Simulation summary

second transition state in the aqueous cleavage of the Si-O bond of Si(OSiH3)2(CH3)-OSiH3 (a cluster model of a low-k organosilicate) by H2O2 (keeping its O-O bond), 3 further explicit waters, etchant at 1 mol/L, associative path; at this point: Si-O breaks and 2 H transfers | B3LYP-D4/C-PCM | Si–O distance to the leaving group: 1.815 Å | modulus of the imaginary frequency ωi: 553 cm-1
aqueous cleavage of the In-O bond of In(OH)2(H2O)-OGa(OH)2(H2O) (a cluster model of an oxide of In, Ga, Zn or Sn, such as IGZO or ITO) by H2O2 (keeping its O-O bond), 3 further explicit waters, etchant at 1 mol/L, a path on which the metal first binds the new group | ωB97M-V/SMD//B3LYP-D4 (remark: this method missed its lab check; includes the metal's uptake of water; the metal may hold too few waters; forms with a further bridge, which can be much lower, were left out) | ΔE_elec of the reactant complex vs. separated reactants: -105.5 kJ/mol | ΔE‡_el (separated reactants → TS1, In-O bond formation): -95.7 kJ/mol | electronic energy of the 1st intermediate (target bond intact, non-water ligand added to the metal) minus the sum of the electronic energies of the isolated reactants: -106.9 kJ/mol | electronic energy of TS2 (2 H transfers) relative to the separated reactants: -75.0 kJ/mol | electronic energy of the second intermediate (bond intact, new non-water ligand on the metal) relative to separated reactants: -113.5 kJ/mol | electronic energy of the indium–oxygen bond cleavage transition state (TS3) referenced to the infinitely separated reactants: -69.9 kJ/mol
wz-AlN with Sc on 33.3% of all cation sites, added plane by plane to adjacent (0001) layers, stress-free, Al32Sc16N48 cell | r2SCAN (remark: the same calculation in r2SCAN+rVV10 missed its lab check) | ion-clamped dielectric constant perpendicular to c: 5.05 | electronic dielectric constant along [0001]: 5.05
isolated neutral Ne–Si diatomic system, lowest electronic state found, relative to the separate atoms | scalar-relativistic Hartree-Fock (remark: not checked against measurements) | interaction energy at a separation of 0.1 Å: 10484.2 eV | interaction energy at a separation of 0.125 Å: 7368.2 eV | interaction energy at a separation of 0.15 Å: 5451.9 eV | interaction energy at a separation of 0.2 Å: 3263.1 eV | interaction energy at a separation of 0.25 Å: 2073.4 eV | interaction energy at a separation of 0.3 Å: 1372.5 eV
electron-induced loss of a singly charged oxygen cation from gas-phase ZrOBr₂ leaving neutral ZrBr₂ and 2 free electrons | PBE0-D3(BJ)//ωB97X-D3(BJ) (remark: not checked against measurements) | thermodynamic energy threshold E_thr at 0 K: 21.22 eV
gas-phase protolysis ScCp3 + HCl → ScCp2Cl + CpH | r2SCAN-D4//ωB97X-D3(BJ) (remark: the same calculation in ωB97M-V missed its lab check on transition metals' reaction enthalpies) | enthalpy change of the reaction at 298 K: -96.5 kJ/mol
near-interfacial V_O defect with one Cl atom added, a-SiO₂ on a-InGaZnO₄, 1.6 Å into the amorphous SiO2 from interface 1 | r2SCAN (remark: one site in one model; shallow levels aren't counted; includes a wider rearrangement of the stack) | q for E_VBM ≤ EF ≤ E_CBM in a-InGaZnO₄: 1 e
gaseous SiBrI, name: bromoiodosilylene | binary-encounter-Bethe (BEB) theory on Hartree-Fock orbitals with an ωB97M-V threshold (remark: not checked against measurements) | total EI cross section (10 eV): 0.177 Å² | total EI cross section (12 eV): 1.20 Å² | total EI cross section (15 eV): 3.57 Å² | total EI cross section (20 eV): 6.90 Å² | total EI cross section (30 eV): 10.6 Å² | total EI cross section (50 eV): 12.6 Å²
the aqueous cleavage of the Si-H bond of Si-H at a corner of a ten-atom cage cut from silicon and capped with H, as on a (111) face (a cluster model of silicon) by F⁻, 3 further explicit waters, etchant at 1 mol/L, associative path | ωB97M-V/C-PCM//B3LYP-D4 (remark: this method missed its lab check; the change with temperature is unreliable) | log₁₀(k_TST/s⁻¹) per bond (80 °C, [etchant] = 1 M): -9.5
gas-phase reaction MoOCl4 + HOSiH2OSiH2OH → Mo(OSiH2OSiH2OH)(OH)Cl4, second reactant: a molecular model of a pair of neighbouring silanols; surface modeled: silica | r2SCAN-D4//ωB97X-D3(BJ) (ωB97X-V for some structures) (remark: not checked against measurements; a proton relay through the neighboring OH wasn't searched, and can be far lower) | Δ‡H at 298 K (singlet PES, referenced to separated reactants): 64.2 kJ/mol
gaseous Au(N2), name: (dinitrogen)gold | ωB97M-V//ωB97X-D3(BJ) (remark: not checked against measurements; unsure, as CCSD(T) disagrees) | EA (vertical): 1.86 eV | adiabatic electron affinity: 1.90 eV | anion VDE: 1.91 eV
CHCOH adsorbate on Ni(111) | r2SCAN+rVV10//rev-vdW-DF2 (remark: the same calculation in rev-vdW-DF2 missed its lab check) | ΔE_ads (negative for stable adsorption): -3.45 eV | formation energy w.r.t. CH₄(g) + H₂O(g) + H₂(g): 2.54 eV
aqueous species VO(C₆H₇O₇)(OH)(H₂O)⁺, octahedral, singlet, ligand bound by 1 alcohol O and 2 carboxyl O, protonated at carboxyl O ×3; ligand, in any protonation state: citrate | ωB97M-V/SMD//B3LYP-D4 with 12 explicit outer waters | summed IAO partial charge of the outer waters: 0.55 e
gas-phase reaction MoO2Cl2 → MoOCl2 + O | PBE0-D3(BJ) | interatomic distance from molybdenum to the oxygen atom of the leaving ligand in the reactant: 1.660 Å | total Mayer-Wiberg bond order to the leaving ligand: 1.88 | relaxed bond stiffness (inverse compliance) of the bond being cleaved: 878 N/m | QTAIM charge of the leaving ligand in the reactant: -0.75 e | non-ZPE-corrected dissociation energy to fragments in their unrelaxed geometries: 625 kJ/mol
4H-SiC, N substitutional on C adjacent to F at an interstitial site (N_C–Fᵢ), in its lowest form at each charge | HSE06 (remark: the pair may not be bound; its two charges lie on unlike sites or axes; not checked against measurements) | E(0/2+) - E_VBM: 0.41 eV | dε(+2/0)/dP, referenced to the VBM: -4 meV/GPa | pressure coefficient of EC − ε(+2/0): 6 meV/GPa
interstitial S atom in the subsurface layers of the Al/Ni-terminated NiAl(110) slab, 1.4 S atoms/nm², most stable site 2.15 to 4.3 Å deep | rev-vdW-DF2 (remark: a whole plane shifted sideways, so it may depend on the slab's size; metastable, as a structure with a displaced host atom lies lower) | S vibrational frequency (lowest of three modes, frozen lattice): 258 cm-1 | middle of the three vibrational frequencies of S (host atoms fixed): 341 cm-1 | highest of three vibrational eigenfrequencies with only the S atom free to move: 378 cm-1
chlorine substituting for oxygen in amorphous gallium zinc oxide with Ga:Zn = 1:5, Fermi level at the conduction band minimum, against ½Cl2 and ½O2 | HSE06 (relaxed in HSE06) (remark: a learned potential made the glass; not checked against measurements; some of its traps are shallow in r2SCAN, and may ionise in a larger cell) | site-to-site standard deviation of the formation energy in charge state -1: 0.59 eV
β-Si₃N₄(0001) with 6.0 NH₂/nm² and 6.0 NH/nm², gain peak (mostly the antisymmetric N-H stretch of hydrogen-bonded NH2 bonded to Si) in the infrared difference spectrum (after less before, reacting groups only, field normal to the surface, 20 cm-1 line width) of the step N-MoF5* + N2H4 → N-MoF4(NHNH2)* + HF (earlier: MoF6 binds at N-H and loses F as HF; one surface proton had also moved), 1.5 nm² cell | r2SCAN+rVV10 (remark: such values missed their lab check in r2SCAN+rVV10; the product may have lower forms) | ω_harm: 3558 cm-1
clean Ru(0001) surface, reaction [C6H15O3Si]* + MoO2Cl2 → Cl* + [C6H15O3Si]MoO2Cl* at a full inhibitor layer of trimethoxy(propyl)silane (bound by Si(nPr)(OMe)3 → SiC6H15O3* + ½ H2; 1.9 per nm²), 1.57 nm² cell | r2SCAN+rVV10 (remark: not checked against measurements; other bonds change too) | adsorbed-product state energy with respect to the isolated reactants: -1.44 eV
gas-phase dissociative ionization e⁻ + TiF4(thf) → TiF4 + THF⁺ + 2 e⁻, thf: tetrahydrofuran | B2GP-PLYP-D3(BJ)//ωB97X-D3(BJ) (remark: not checked against measurements) | thermodynamic energy threshold E_thr at 0 K: 10.11 eV
amorphous phase of In-Ga-Zn-O with 2:1:3 cation stoichiometry, In atom (bonded to 6 O; 3.07 Å from the defect) at interstitial H (charge -1; as H on metal; nearest metals Zn at 1.6 Å, Zn at 1.7 Å, In at 2.9 Å, In at 3.1 Å and Zn at 3.3 Å) | HSE06 on r2SCAN geometries (remark: such values missed their lab check, which had only other elements; a learned potential made the glass; usually not the lowest form at this charge) | ¹¹⁵In quadrupole coupling C_Q (eQV_zz/h): -89 MHz
the reaction CH2CC* → CHCC* + H* on Sc/Si-terminated ScSi(010) (axes c < a < b) | r2SCAN+rVV10//rev-vdW-DF2 (remark: not checked against measurements; the program warned about an electronic state) | ΔE of reaction with adsorbates at infinite separation: 0.18 eV
amorphous phase of In-Ga-Zn-O with 4:2:3 cation stoichiometry, O atom (bonded to 2 In and 1 Ga; to 3 In and 1 Ga without the defect; 3.41 Å from the defect) at interstitial H (charge -1; as a hydroxyl; nearest metals Zn at 2.4 Å, In at 2.6 Å, In at 2.6 Å, In at 3.0 Å and In at 3.0 Å) | LAK on r2SCAN geometries (remark: such values missed their lab check; a learned potential made the glass; it may ionize in a larger cell; metals trap two of the electrons, and in HSE06 such forms are almost never as stable as charge +1; includes a lasting rearrangement of the glass) | ¹⁷O C_Q: 2.49 MHz
HfF₄(100) with a single extra HfF₄ formula unit, reaction Hf(hfac)* + F* + Hhfac(g) → Hf(hfac)2* + HF(g) at the added Hf atom (originally bonded to 6 F), 1.52 nm² cell | HSE06-D3(BJ)//r2SCAN+rVV10 (remark: not checked against measurements) | reaction energy of ligand uptake: -0.50 eV
bare Mo(110), reaction Ru(chd)(CO)3 → Ru(chd)(CO)2* + CO* (Ru(chd)(CO)3 = tricarbonyl(1,3-cyclohexadiene)ruthenium), 1.12 nm² cell | r2SCAN+rVV10 (remark: not checked against measurements) | adsorbed-product state energy with respect to the isolated reactants: -5.81 eV
OH_ads → H_ads + O_ads on θ-CuAl₂(001), Al-terminated | rev-vdW-DF2 (remark: this method missed its lab check) | barrier height from the adsorbed reactant to the transition state: 0.73 eV
one Pb atom on free-standing pristine monolayer 1H-MoTe2 | r2SCAN+rVV10 (remark: this method missed its lab check) | adsorption energy at the most stable site, relative to the isolated atom (positive = bound): 1.13 eV | relative energy of the permeation transition state (reference: isolated atom): 2.45 eV | lowest-energy-site energy with respect to bulk lead: 1.97 eV | transition-state energy of through-layer migration, bulk lead as reference: 5.55 eV
amorphous SiO2 with 4.1 OH per nm², HfI4 adsorbed, 1.45 nm² cell, gas at 10 Pa | transition-state theory on r2SCAN+rVV10 (remark: not checked against measurements; one patch of a glass that a learned potential made; the reference surface relaxed to a lower form; the slab has a lower form) | log10 of the equilibrium fractional coverage by the intact molecule at 250 °C, ignoring reactions: -2.4
gas-phase dissociative ionization e⁻ + SnMe2F → SnMeF⁺ + CH3 + 2 e⁻ | r2SCAN-D4//ωB97X-D3(BJ) (remark: not checked against measurements) | thermodynamic energy threshold E_thr at 0 K: 9.77 eV
PO* → O* + P* on the Si-terminated PtSi(011) surface (b < a < c setting) | r2SCAN+rVV10//rev-vdW-DF2 (remark: not checked against measurements; the surface itself rearranges) | ΔE of reaction with adsorbates at infinite separation: 0.67 eV
amorphous Al2O3 with 7.2 OH per nm², reaction SiH4 → SiH3* + H*, 1.11 nm² cell | ωB97M-V//r2SCAN+rVV10 (remark: not checked against measurements; one patch of a glass that a learned potential made; the slab has a lower form) | adsorbed-product state energy with respect to the isolated reactants (with annealing of the surface): 0.09 eV
Al₃Zr (#139), vacancy on the Al sublattice (V_Al), the 4d Al site, D023 structure | r2SCAN + defect scattering theory (remark: not checked against measurements) | orientationally averaged specific residual resistivity (dilute limit): 16.4 μΩ cm per at.% | dρ_0,a/dc (c → 0): 9.17 μΩ cm per at.% | out-of-plane (c-axis) residual resistivity per at.%, dilute limit: 30.9 μΩ cm per at.%